Computed values

Calculations on Y in solid solution in tungsten disilicide (WSi2) (I4/mmm, #139) (chemical-potential range limited by precipitation of the pure elements or by vacancies forming spontaneously, without other compounds as competing phases) with PBEsol on r²SCAN geometries (remark: the same calculation in r2SCAN missed its lab check; may not be converged with the cell's size; this route is in doubt) yield an equilibrium activation energy for diffusion by the W vacancy mechanism, relative to its most stable site (W-rich limit) of 8.99 eV and an activation energy for W-vacancy-mediated diffusion at equilibrium under Si-rich conditions, referenced to the most stable site of 7.66 eV.
With RPBE on r²SCAN geometries, we obtain for Os in solid solution in tungsten semicarbide (W2C) (P-31m, #162) (chemical-potential range limited by precipitation of the pure elements or by vacancies forming spontaneously, without other compounds as competing phases) (remark: the same calculation in r2SCAN missed its lab check) an equilibrium activation energy for diffusion by the W vacancy mechanism, relative to its most stable site (W-rich limit) of 3.86 eV and an activation energy for W-vacancy-mediated diffusion at equilibrium under C-rich conditions, referenced to the most stable site of 3.81 eV.